First-principles data

| Compound | Case | Theory | Remark | log10 of the ratio of the uptake rate on Mo(110) to that on SiO2 at 150 °C | log10 of the ratio of the uptake rate on Mo(110) to that on SiO2 at 250 °C | log10 of the ratio of the uptake rate on Mo(110) to that on SiO2 at 350 °C |
|---|---|---|---|---|---|---|
| clean Mo(110) compared with amorphous SiO2 with an OH density of 4.1 nm⁻² | initial uptake of isopropoxodimethylaluminium with no inhibitor, precursor partial pressure 10 Pa | transition-state theory on r2SCAN+rVV10 (no better than guessing on published processes) | this method missed its lab check on sticking probabilities; first steps on ideal surfaces, not a film's selectivity; one patch of a glass that a learned potential made; the reference surface relaxed to a lower form; the slab has a lower form; this approach missed its lab check on selectivity; uptake on Mo(110) may be too high; uptake on SiO2 may be too high | 0.0 | 0.0 | 0.0 |